DFT results

## Ruddlesden-Popper Ba$_{2}$O$_{4}$Sn, -0.8% (001) biaxial strain
rev-vdW-DF2 results
energy relative to the unstrained cell: 1.519 meV/atom
mean in-plane stress, positive in tension: -1.667 GPa

## GeSi$_{3}$ (space group Pmma, No. 51), uniaxial strain ε = -1% along [100]
DFT (LDA) results
energy relative to the unstrained cell: 1.020 meV/atom
uniaxial stress, positive in tension: -1.598 GPa

## 4H-Ge (space group P63/mmc), -0.8% uniaxial strain along [11-20]
Tersoff (force field) results
energy relative to the unstrained cell: 0.650 meV/atom
uniaxial stress, positive in tension: -1.148 GPa

## beta-GaN, +4.5% [110]/[001] shear strain
DFT (r2SCAN) results
energy relative to the unstrained cell: 11.60 meV/atom
shear stress: 7.259 GPa

## Ge₅SSeTe₃ (space group Cm), -2% biaxial strain in the (001) plane
DFT (PBEsol) results
energy relative to the unstrained cell: 4.704 meV/atom
mean in-plane stress, positive in tension: -1.579 GPa

## h-BN, ε = +1.5% along [1$\bar{1}$00], all other strain components zero
GFN1-xTB (tight binding) results
energy relative to the unstrained cell: 5.303 meV/atom
uniaxial stress, positive in tension: 11.98 GPa

## LiLa2NbO6 (space group P21/c), +3% shear strain between [001] and [010]
PET-OMAD-S+D3(BJ) (machine-learned potential) results
energy relative to the unstrained cell: 2.198 meV/atom
shear stress: 1.841 GPa

## Cu$_{2}$MgS$_{4}$Si (space group I$\bar{4}$2m, No. 121), +0.75% (001) biaxial strain
DFT (r2SCAN) results
energy relative to the unstrained cell: 0.642 meV/atom
mean in-plane stress, positive in tension: 0.733 GPa

## alpha-Zr (space group P63/mmc), +3% shear strain between [11-20] and [0001]
EAM (force field) results
energy relative to the unstrained cell: 3.145 meV/atom
shear stress: 1.423 GPa

## cubic AsB, -1% (110) biaxial strain
PET-OMat-S (machine-learned potential) results
energy relative to the unstrained cell: 2.822 meV/atom
mean in-plane stress, positive in tension: -3.334 GPa

## post-perovskite MgGeO3 (space group Cmcm), +0.75% uniaxial strain along [010]
rigid-ion Morse (force field) results
energy relative to the unstrained cell: 0.498 meV/atom
uniaxial stress, positive in tension: 2.258 GPa

## AuTlBr4 (space group C2/m), -2.25% biaxial strain in the (010) plane, other dimensions held
DFT (LDA) results
energy relative to the unstrained cell: 4.683 meV/atom
mean in-plane stress, positive in tension: -1.177 GPa

## cubic SiSr$_{2}$, +1.6% (001) biaxial strain
DFT (r2SCAN) results
energy relative to the unstrained cell: 4.256 meV/atom
mean in-plane stress, positive in tension: 1.197 GPa

## AgMgRbTe$_{2}$ (space group I$\bar{4}$m2, No. 119), uniaxial strain ε = -1% along [001]
PET-OMat-S (machine-learned potential) results
energy relative to the unstrained cell: 0.246 meV/atom
uniaxial stress, positive in tension: -0.241 GPa

## O$_{2}$Si (space group Cc, No. 9), +0.8% (010) biaxial strain
mBEEF results
energy relative to the unstrained cell: 0.221 meV/atom
mean in-plane stress, positive in tension: 0.786 GPa

## Be$_{3}$HgS$_{2}$Se$_{2}$ (space group Pmm2, No. 25), ε$_{biax}$ = +1.6% in the (001) plane, all other strains zero
LAK results
energy relative to the unstrained cell: 4.731 meV/atom
mean in-plane stress, positive in tension: 2.474 GPa